{"formula": "P4mm PbZr0.5Ti0.5O3(001) slab between two SrO-terminated SrVO3(001) electrodes held at the same potential", "case": "17 cation planes thick, ending in (Zr,Ti)O2, ordered alloy, cubic perovskite SrVO3 strained to fit the film, abrupt single-domain model", "xc": "LDA on r²SCAN+rVV10 geometries", "remark": "not checked against measurements; sensitive to spin; carriers spilled into the film in r2SCAN+rVV10, so barriers and fields reflect a pinned band edge, not the interface", "through-thickness electric field in the film (positive along P, negative against it) [MV/cm]": -4.9}
{"formula": "zero-bias junction of w-Al0.86B0.14N(0001) with N-terminated TaN(111) on both sides", "case": "8 cation planes thick, ordered alloy with zigzag chains of the rarer cation, rock-salt TaN strained to fit the film, single domain", "xc": "LDA on r²SCAN+rVV10 geometries", "remark": "not checked against measurements; an electrode reconstructed; an interface reacted", "through-thickness electric field in the film (positive along P, negative against it) [MV/cm]": 3.4}
{"formula": "a shorted capacitor of wurtzite Al0.86B0.14N (0001) between Al(111) electrodes", "case": "8 cation planes thick, ordered alloy with zigzag chains of the rarer cation, fcc Al strained to fit the film, abrupt single-domain model", "xc": "r²SCAN+rVV10", "remark": "not checked against measurements; the electrode is strained by up to 5.2%; an electrode reconstructed", "through-thickness electric field in the film (positive along P, negative against it) [MV/cm]": 0.2}
{"formula": "a shorted capacitor of polar (Pca21) Hf0.5Zr0.5O2 (001) between W(110) electrodes", "case": "8 cation planes thick, ordered alloy, bcc W strained to fit the film, abrupt single-domain model, polarization counted from cubic fluorite, with 1/2 H added for each outermost cation at its top interface, polarized away from the top interface", "xc": "TASK on r²SCAN+rVV10 geometries", "remark": "not checked against measurements", "through-thickness electric field in the film (positive along P, negative against it) [MV/cm]": 1.6}
{"formula": "tetragonal P4mm PbZr0.5Ti0.5O3(001) ferroelectric capacitor with Al(001) electrodes under short-circuit boundary conditions", "case": "16 cation planes thick, ending in (Zr,Ti)O2 below and PbO above, ordered alloy, fcc Al strained to fit the film, abrupt single-domain model, polarized away from the top interface", "xc": "r²SCAN+rVV10", "remark": "not checked against measurements", "through-thickness electric field in the film (positive along P, negative against it) [MV/cm]": -1.8}
{"formula": "ferroelectric Pca2_1 Hf0.5Zr0.5O2(001) film sandwiched between Ti-terminated TiN(111) electrodes under short-circuit conditions", "case": "8 cation planes thick, ordered alloy, at +1% biaxial strain, rock-salt TiN strained to fit the film, abrupt single-domain model, polarization counted from cubic fluorite", "xc": "RPBE on r²SCAN+rVV10 geometries", "remark": "not checked against measurements", "through-thickness electric field in the film (positive along P, negative against it) [MV/cm]": -0.4}
{"formula": "zero-bias junction of w-Zn0.67Mg0.33O(0001) with V-terminated VN(111) on both sides", "case": "8 cation planes thick, ordered alloy with zigzag chains of the rarer cation, rock-salt VN strained to fit the film, single domain", "xc": "PBEsol on r²SCAN+rVV10 geometries", "remark": "not checked against measurements; an electrode reconstructed; an interface reacted; carriers spilled into the film in r2SCAN+rVV10, so barriers and fields reflect a pinned band edge, not the interface", "through-thickness electric field in the film (positive along P, negative against it) [MV/cm]": 7.4}
{"formula": "a shorted capacitor of polar (Pca21) Hf0.5Zr0.5O2 (111) between Rh(111) electrodes", "case": "10 cation planes thick, ordered alloy, fcc Rh strained to fit the film, abrupt single-domain model, polarization counted from cubic fluorite", "xc": "PBEsol on r²SCAN+rVV10 geometries", "remark": "not checked against measurements", "through-thickness electric field in the film (positive along P, negative against it) [MV/cm]": 0.3}
{"formula": "ferroelectric orthorhombic (Pca2_1) Hf0.5Zr0.5O2(111) sandwiched between short-circuited Pt(111) electrodes", "case": "6 cation planes thick, ordered alloy, fcc Pt strained to fit the film, abrupt single-domain model, polarization counted from cubic fluorite, with 1/2 O added and 1/2 H added for each outermost cation at its top interface, polarized away from the top interface", "xc": "PBEsol on r²SCAN+rVV10 geometries", "remark": "not checked against measurements; an electrode reconstructed", "through-thickness electric field in the film (positive along P, negative against it) [MV/cm]": -3.4}
{"formula": "ferroelectric Pca2_1 ZrO2(001) film sandwiched between Ti-terminated TiN(111) electrodes under short-circuit conditions", "case": "8 cation planes thick, rock-salt TiN strained to fit the film, abrupt single-domain model, polarization counted from cubic fluorite, with 1/2 O removed for each outermost cation at its top interface, polarized away from the top interface", "xc": "LDA on r²SCAN+rVV10 geometries", "remark": "not checked against measurements", "through-thickness electric field in the film (positive along P, negative against it) [MV/cm]": -0.8}
{"formula": "a shorted capacitor of polar (Pca21) Hf0.5Zr0.5O2 (001) between Mo(110) electrodes", "case": "8 cation planes thick, ordered alloy, bcc Mo strained to fit the film, abrupt single-domain model, polarization counted from cubic fluorite, with Sc in place of all the outermost cations and 1/2 O removed for each outermost cation at its top interface, polarized away from the top interface", "xc": "r²SCAN+rVV10", "remark": "not checked against measurements", "through-thickness electric field in the film (positive along P, negative against it) [MV/cm]": -6.0}
{"formula": "ferroelectric orthorhombic (Pca2_1) Hf0.5Zr0.5O2(001) sandwiched between short-circuited Ta(001) electrodes", "case": "8 cation planes thick, ordered alloy, bcc Ta strained to fit the film, abrupt single-domain model, polarization counted from cubic fluorite", "xc": "LDA on r²SCAN+rVV10 geometries", "remark": "not checked against measurements", "through-thickness electric field in the film (positive along P, negative against it) [MV/cm]": -1.4}
{"formula": "a shorted capacitor of tetragonal (P4mm) PbZr0.5Ti0.5O3 (001) between Ag(001) electrodes", "case": "16 cation planes thick, ending in (Zr,Ti)O2 below and PbO above, ordered alloy, fcc Ag strained to fit the film, single domain, polarized away from the top interface", "xc": "RPBE on r²SCAN+rVV10 geometries", "remark": "not checked against measurements; an interface reacted; a band edge may be pinned at the Fermi level", "through-thickness electric field in the film (positive along P, negative against it) [MV/cm]": -3.9}
{"formula": "tetragonal P4mm BaTiO3(001) ferroelectric capacitor with Pt(001) electrodes under short-circuit boundary conditions", "case": "25 cation planes thick, ending in BaO, fcc Pt strained to fit the film, abrupt single-domain model", "xc": "TASK on r²SCAN+rVV10 geometries", "remark": "not checked against measurements", "through-thickness electric field in the film (positive along P, negative against it) [MV/cm]": 1.1}
{"formula": "ferroelectric Pca2_1 HfO2(001) film sandwiched between Ti-terminated TiN(111) electrodes under short-circuit conditions", "case": "8 cation planes thick, rock-salt TiN strained to fit the film, abrupt single-domain model, polarization counted from cubic fluorite, with 1/2 O removed for each outermost cation at its top interface, polarized toward the top interface", "xc": "RPBE on r²SCAN+rVV10 geometries", "remark": "not checked against measurements", "through-thickness electric field in the film (positive along P, negative against it) [MV/cm]": -3.4}
{"formula": "orthorhombic (Pca2_1) Hf0.5Zr0.5O2(001) ferroelectric capacitor with Hf(0001) electrodes at zero bias", "case": "8 cation planes thick, ordered alloy, hcp Hf strained to fit the film, abrupt single-domain model, polarization counted from cubic fluorite", "xc": "TASK on r²SCAN+rVV10 geometries", "remark": "not checked against measurements; the electrode is strained by up to 5.1%", "through-thickness electric field in the film (positive along P, negative against it) [MV/cm]": 3.2}
{"formula": "a shorted capacitor of polar (Pca21) HfO2 (001) between IrAl(110) electrodes", "case": "8 cation planes thick, CsCl-type IrAl strained to fit the film, abrupt single-domain model, polarization counted from cubic fluorite", "xc": "LDA on r²SCAN+rVV10 geometries", "remark": "not checked against measurements; sensitive to the k-mesh", "through-thickness electric field in the film (positive along P, negative against it) [MV/cm]": 1.5}
{"formula": "a shorted capacitor of wurtzite Al0.67Sc0.33N (0001) between Mo(110) electrodes", "case": "8 cation planes thick, ordered alloy with zigzag chains of the rarer cation, bcc Mo strained to fit the film, single domain, with In in place of all the outermost cations at its top interface, polarized away from the top interface", "xc": "PBEsol on r²SCAN+rVV10 geometries", "remark": "not checked against measurements; an interface reacted", "through-thickness electric field in the film (positive along P, negative against it) [MV/cm]": -0.5}
{"formula": "P4mm KNbO3(001) slab between two LaO-terminated LaNiO3(001) electrodes held at the same potential", "case": "17 cation planes thick, ending in NbO2, cubic perovskite LaNiO3 strained to fit the film, started as one domain, polarity named as it started", "xc": "r²SCAN+rVV10", "remark": "not checked against measurements; the film split into two opposed domains, so its polarization and field are only means; sensitive to the k-mesh; carriers spilled into the film in r2SCAN+rVV10, so barriers and fields reflect a pinned band edge, not the interface; rough, as the potential in the film isn't linear", "through-thickness electric field in the film (positive along P, negative against it) [MV/cm]": -0.1}
{"formula": "ferroelectric Pca2_1 Hf0.5Zr0.5O2(001) film sandwiched between B-terminated ZrB2(0001) electrodes under short-circuit conditions", "case": "8 cation planes thick, ordered alloy, AlB2-type ZrB2 strained to fit the film, abrupt single-domain model, polarization counted from cubic fluorite", "xc": "RPBE on r²SCAN+rVV10 geometries", "remark": "not checked against measurements", "through-thickness electric field in the film (positive along P, negative against it) [MV/cm]": 4.4}
{"formula": "orthorhombic (Pca2_1) Hf0.5Zr0.5O2(111) ferroelectric capacitor with Ru(0001) electrodes at zero bias", "case": "6 cation planes thick, ordered alloy, hcp Ru strained to fit the film, abrupt single-domain model, polarization counted from cubic fluorite, with Nb in place of the metal of the electrode's first plane at its top interface, polarized away from the top interface", "xc": "r²SCAN+rVV10", "remark": "not checked against measurements", "through-thickness electric field in the film (positive along P, negative against it) [MV/cm]": 7.1}
{"formula": "a shorted capacitor of polar (Pca21) HfO2 (111) between Ru(0001) electrodes", "case": "6 cation planes thick, hcp Ru strained to fit the film, abrupt single-domain model, polarization counted from cubic fluorite, with 1/2 O removed for each outermost cation at its top interface, polarized away from the top interface", "xc": "LDA on r²SCAN+rVV10 geometries", "remark": "not checked against measurements", "through-thickness electric field in the film (positive along P, negative against it) [MV/cm]": 2.4}
{"formula": "ferroelectric Pca2_1 Hf0.5Zr0.5O2(001) film sandwiched between Ta-terminated TaN(111) electrodes under short-circuit conditions", "case": "8 cation planes thick, ordered alloy, rock-salt TaN strained to fit the film, abrupt single-domain model, polarization counted from cubic fluorite, with 1/2 O added for each outermost cation at its top interface, polarized toward the top interface", "xc": "PBEsol on r²SCAN+rVV10 geometries", "remark": "not checked against measurements; an electrode reconstructed", "through-thickness electric field in the film (positive along P, negative against it) [MV/cm]": 0.6}
{"formula": "orthorhombic (Pca2_1) ZrO2(001) ferroelectric capacitor with W(110) electrodes at zero bias", "case": "8 cation planes thick, bcc W strained to fit the film, abrupt single-domain model, polarization counted from cubic fluorite, with 1/2 O added for each outermost cation at its top interface, polarized away from the top interface", "xc": "r²SCAN+rVV10", "remark": "not checked against measurements", "through-thickness electric field in the film (positive along P, negative against it) [MV/cm]": 2.3}
{"formula": "a shorted capacitor of polar (Pca21) ZrO2 (001) between Mo(110) electrodes", "case": "8 cation planes thick, bcc Mo strained to fit the film, abrupt single-domain model, polarization counted from cubic fluorite, with 1/2 N added for each outermost cation at its top interface, polarized toward the top interface", "xc": "RPBE on r²SCAN+rVV10 geometries", "remark": "not checked against measurements", "through-thickness electric field in the film (positive along P, negative against it) [MV/cm]": -2.6}
{"formula": "polar o-phase (Pca21) ZrO2(001) with CoAl(110) top and bottom contacts shorted together", "case": "8 cation planes thick, CsCl-type CoAl strained to fit the film, abrupt single-domain model, polarization counted from cubic fluorite", "xc": "r²SCAN+rVV10", "remark": "not checked against measurements; the electrode is strained by up to 6.5%; sensitive to spin", "through-thickness electric field in the film (positive along P, negative against it) [MV/cm]": 6.4}
{"formula": "shorted capacitor of polar (Pca21) Hf0.5Zr0.5O2 (001) on Ti-ended TiN(111) and under Nb-ended NbN(111)", "case": "8 cation planes thick, ordered alloy, rock-salt TiN and rock-salt NbN strained to fit the film, abrupt single-domain model, polarization counted from cubic fluorite, polarized away from the top interface", "xc": "RPBE on r²SCAN+rVV10 geometries", "remark": "not checked against measurements; an electrode reconstructed; the film became distorted at an interface", "through-thickness electric field in the film (positive along P, negative against it) [MV/cm]": -3.2}
{"formula": "MFM capacitor of tetragonal (P4mm) KNbO3 (001) with its TiN(001) top and bottom electrodes shorted", "case": "17 cation planes thick, ending in KO, rock-salt TiN strained to fit the film, started as one domain, polarity named as it started", "xc": "RPBE on r²SCAN+rVV10 geometries", "remark": "not checked against measurements; the electrode is strained by up to 6.0%; the film split into two opposed domains, so its polarization and field are only means; carriers spilled into the film in r2SCAN+rVV10, so barriers and fields reflect a pinned band edge, not the interface; rough, as the potential in the film isn't linear", "through-thickness electric field in the film (positive along P, negative against it) [MV/cm]": 0.0}
{"formula": "a shorted capacitor of polar (Pca21) HfO2 (001) between Zr(0001) electrodes", "case": "8 cation planes thick, hcp Zr strained to fit the film, abrupt single-domain model, polarization counted from cubic fluorite", "xc": "TASK on r²SCAN+rVV10 geometries", "remark": "not checked against measurements; the electrode is strained by up to 7.1%; an electrode reconstructed", "through-thickness electric field in the film (positive along P, negative against it) [MV/cm]": 1.0}
{"formula": "capacitor stack at 0 V (film: wurtzite Al0.75Y0.25N (0001), both electrodes: Zr-terminated ZrB2 (0001))", "case": "8 cation planes thick, ordered alloy with zigzag chains of the rarer cation, AlB2-type ZrB2 strained to fit the film, abrupt single-domain model", "xc": "r²SCAN+rVV10", "remark": "not checked against measurements; the electrode is strained by up to 5.6%; carriers spilled into the film in r2SCAN+rVV10, so barriers and fields reflect a pinned band edge, not the interface", "through-thickness electric field in the film (positive along P, negative against it) [MV/cm]": 12.6}
{"formula": "short-circuited capacitor of monoclinic P21/c ZrO2 (001) between O-terminated IrO2(100) electrodes", "case": "8 cation planes thick, clamped to the polar phase's lattice, twofold axis a along the polar phase's long axis, rutile IrO2 strained to fit the film, single domain", "xc": "RPBE on r²SCAN+rVV10 geometries", "remark": "not checked against measurements; an electrode reconstructed", "magnitude of the normal component of the electric field within the film [MV/cm]": 0.0}
{"formula": "ferroelectric Pca2_1 Hf0.5Zr0.5O2(001) film sandwiched between O-terminated RuO2(100) electrodes under short-circuit conditions", "case": "8 cation planes thick, ordered alloy, rutile RuO2 strained to fit the film, abrupt single-domain model, polarization counted from cubic fluorite, with 1/2 H added for each outermost cation at its top interface, polarized toward the top interface", "xc": "LDA on r²SCAN+rVV10 geometries", "remark": "not checked against measurements; an electrode reconstructed; sensitive to spin", "through-thickness electric field in the film (positive along P, negative against it) [MV/cm]": -6.9}